DFT results

AuPTeI in Pmc21 by DFT-r2SCAN (remark: doubtful: it includes the strain energy of another functional's geometry) -> energy of mixing from AuTe2I and AuP2I in the Pmma structure 18.04 meV/atom
Au2P3TeI2 in #6 by DFT-PBEsol (remark: doubtful: the cell and its end members may not have kept one structure) -> energy of mixing from AuTe2I and AuP2I in the Pmma structure 24.92 meV/atom